{"formula": "Ru4FeGa5", "sg": "P4/mmm", "xc": "PET-OMat-S (machine-learned potential)", "elastic constant C44 [GPa]": 75.37, "Poisson's ratio (Hill average)": 0.323, "longitudinal speed of sound in a polycrystal [km/s]": 5.060, "transverse speed of sound in a polycrystal [km/s]": 2.589, "elastic Debye temperature [K]": 360.7}
{"formula": "InAsS2", "sg": "R-3m", "xc": "MACE-MPA-0 (machine-learned potential)", "elastic constant C44 [GPa]": 8.60, "Poisson's ratio (Hill average)": 0.354, "longitudinal speed of sound in a polycrystal [km/s]": 4.608, "transverse speed of sound in a polycrystal [km/s]": 2.190, "elastic Debye temperature [K]": 253.9}
{"formula": "InAlPBi", "sg": "P3m1", "case": "on the lattice of InAlPSb", "xc": "SevenNet-l3i5 (machine-learned potential)", "elastic constant C44 [GPa]": 14.87, "Poisson's ratio (Hill average)": 0.360, "longitudinal speed of sound in a polycrystal [km/s]": 3.738, "transverse speed of sound in a polycrystal [km/s]": 1.749, "elastic Debye temperature [K]": 191.8}
{"formula": "Fe6CoPd2Ni3", "sg": "P4mm", "xc": "PET-OMat-S (machine-learned potential)", "elastic constant C44 [GPa]": 110.3, "Poisson's ratio (Hill average)": 0.293, "longitudinal speed of sound in a polycrystal [km/s]": 5.250, "transverse speed of sound in a polycrystal [km/s]": 2.841, "elastic Debye temperature [K]": 412.0}
{"formula": "ordered Ba0.5Sr0.5InP", "sg": "P-3m1", "xc": "LDA", "elastic constant C44 [GPa]": 40.45, "Poisson's ratio (Hill average)": 0.286, "longitudinal speed of sound in a polycrystal [km/s]": 4.042, "transverse speed of sound in a polycrystal [km/s]": 2.212, "elastic Debye temperature [K]": 242.8}
{"formula": "Au2In2SnSb", "sg": "R3m", "xc": "MACE-MPA-0 (machine-learned potential)", "elastic constant C44 [GPa]": 14.95, "Poisson's ratio (Hill average)": 0.410, "longitudinal speed of sound in a polycrystal [km/s]": 2.843, "transverse speed of sound in a polycrystal [km/s]": 1.112, "elastic Debye temperature [K]": 126.7}
{"formula": "FePt7Si2", "sg": "I4/mmm", "xc": "MACE-MPA-0 (machine-learned potential)", "elastic constant C44 [GPa]": 72.67, "Poisson's ratio (Hill average)": 0.351, "longitudinal speed of sound in a polycrystal [km/s]": 4.412, "transverse speed of sound in a polycrystal [km/s]": 2.115, "elastic Debye temperature [K]": 284.6}
{"formula": "Ti4CrC2N3", "sg": "R3m", "xc": "PET-OMat-S (machine-learned potential)", "elastic constant C44 [GPa]": 171.0, "Poisson's ratio (Hill average)": 0.226, "longitudinal speed of sound in a polycrystal [km/s]": 9.354, "transverse speed of sound in a polycrystal [km/s]": 5.568, "elastic Debye temperature [K]": 861.5}